α-quartz SiO2 (space group P3221, #154), Mg_Si-N_O complex, charge +2, C1 symmetry, local vibrational mode: the only one, mainly a stretch of O-N by HSE06 at r2SCAN's lattice (remark: its lab check passed, but had no case like this; may lie within the host's longitudinal optical band) => harmonic wavenumber 1263 cm-1
diamond cubic Si (space group Fd-3m, #227), B_Si-Ni_i complex, most stable geometry for each charge state by HSEsol => lowest principal value of the elastic dipole (positive if it expands the crystal) (charge -1, Fermi level at the valence band top) -9.7 eV, middle principal value of the elastic dipole (positive if it expands the crystal) (charge -1, Fermi level at the valence band top) -9.7 eV, highest principal value of the elastic dipole (positive if it expands the crystal) (charge -1, Fermi level at the valence band top) -9.1 eV
isolated neutral F–Se diatomic system, lowest state identified, atoms colliding head-on, vs. initial relative kinetic energy by scalar-relativistic r2SCAN (remark: not checked against measurements) => distance of closest approach (at 1000 eV) 0.4245 Å, distance of closest approach (at 3000 eV) 0.2772 Å
fluorinated m-HfO2(001) with 7.6 bridging F/nm², Cl atom (bonded to Hf; one of 2 alike) of intact adsorbed HfCl4, adsorbate coverage of 0.95 per nm² by r2SCAN on r2SCAN+rVV10 geometries (remark: one of several forms of this termination; the surface is metastable, as it has a lower form) => Bader charge of Cl (ground state) -0.59 e, Bader charge of Cl (with the core hole, counting its charge) 0.12 e, adsorbate's gain of Bader electrons with the core hole (which overstates the charge transfer) 0.16, range of the initial-state Cl 2p3/2 shifts over the like atoms (highest less lowest) 0.30 eV
monoclinic ZrO2, space group P21/c, with Y on 3.12% and V on 3.12% of cation sites, zero external stress, random alloy modelled by one Zr30YVO64 SQS by LDA (remark: not checked against measurements) => shortest edge of the pseudocubic cell 5.080 Å, middle edge of the pseudocubic cell 5.179 Å, longest edge of the pseudocubic cell 5.234 Å
m-ZrO2, In_Zr defect, each chemical potential set to the energy per atom of the pure element by rev-vdW-DF2 with HSE06 band edges (remark: not checked against measurements) => formation energy with Fermi level in mid gap 6.29 eV, most stable charge with Fermi level in mid gap -1 e
gas-phase reaction SiH3F → SiH2 + HF by transition-state theory on ωB97M(2)//PBE0-D3(BJ) (remark: not checked against measurements) => log10 of the high-pressure rate constant in s⁻¹ (200 °C) -26.8, log10 of the high-pressure rate constant in s⁻¹ (300 °C) -19.6, log10 of the high-pressure rate constant in s⁻¹ (400 °C) -14.6
the aqueous cleavage of the Si-N bond of Si(NH2)2-NH in the ring Si(NH2)2NH(SiH2NH) (a cluster model of silicon nitride) by OH⁻, 3 further explicit waters, etchant at 1 mol/L, associative path by PBE0-D3(BJ)/SMD//B3LYP-D4 (remark: this method missed its lab check; ωB97M-V's Si-N barriers are far below those from measured etch rates) => Gibbs energy barrier at 25 °C (largest rise from the reactants or any minimum reached first) 57.2 kJ/mol, log10 of the Eyring rate per bond in s⁻¹ (25 °C, 1 mol/L of etchant) 2.8